Simulation summary

We ran DFT (r2SCAN) on ZnAg2Tc (Fm-3m, No. 225) and found that its net magnetic moment μ is 0.67 μB/atom.
We ran DFT (r2SCAN) on SnLu3B (Pm-3m, No. 221) and found that its net magnetic moment μ is 0.00 μB/atom.